crystal & symmetry & functional & remark & result & measured \\
\hline
monoclinic SrFe4O7 & C2/c & r²SCAN+U & - & max. atomic moment 3.69 μ_B; net magnetization 0.00 T; E(lowest non-FM order) − E(FM) -279 meV per magnetic atom & - \\
Ca2Ge2O6(O2) & R3 & r²SCAN & the magnetic order is undecided & max. atomic moment 0.57 μ_B; net magnetization 0.14 T; E(lowest non-FM order) − E(FM) 0.0 meV per magnetic atom & - \\
FeZrO4 & P1 & r²SCAN+U & - & max. atomic moment 3.88 μ_B; net magnetization 0.00 T; E(lowest non-FM order) − E(FM) -186 meV per magnetic atom & - \\
CoCrF7 & C2/m & r²SCAN+U+rVV10 & - & max. atomic moment 3.12 μ_B; net magnetization 0.00 T; E(lowest non-FM order) − E(FM) -62 meV per magnetic atom & - \\
monoclinic Cr7Ge & C2/m & r²SCAN & the magnetic order is undecided & max. atomic moment 2.73 μ_B; net magnetization 0.00 T; magnitude of the spin polarization at the Fermi level 0.00 % & - \\
cubic trimanganese silicide (Mn3Si) & Pm-3n & r²SCAN & the magnetic order is undecided & max. atomic moment 2.92 μ_B; net magnetization 0.00 T; magnitude of the spin polarization at the Fermi level 0.00 %; E(lowest non-FM order) − E(FM) -180 meV per magnetic atom & Mn3Si (D0_3, Fm-3m): ordered moment = 0.19 μB (for Mn, 4.2 K, B/D sites) \\
SrCrSnAs2 & R3m & r²SCAN & - & max. atomic moment 3.53 μ_B; net magnetization 0.36 T; magnitude of the spin polarization at the Fermi level 100 %; E(lowest non-FM order) − E(FM) 11 meV per magnetic atom & - \\
monoclinic Bi2Ni2O5 & P2 & r²SCAN+U+rVV10 & - & max. atomic moment 1.66 μ_B; net magnetization 0.00 T; E(lowest non-FM order) − E(FM) -87 meV per magnetic atom & - \\